rev-vdW-DF2//r²SCAN+rVV10 predicts that the reaction Ru(chd)(CO)3 → Ru(chd)(CO)3* (between the inhibitors; Ru(chd)(CO)3 = tricarbonyl(1,3-cyclohexadiene)ruthenium) at a full inhibitor layer of ethanol (bound by EtOH → C2H5O* + ½ H2; 5.7 per nm²), less one molecule per cell, on bare Ru(0001) slab (slab cell with a surface area of 1.57 nm²) (remark: not checked against measurements; other bonds change too) has a reaction energy (from the separated reactants to the adsorbed products) of -2.15 eV.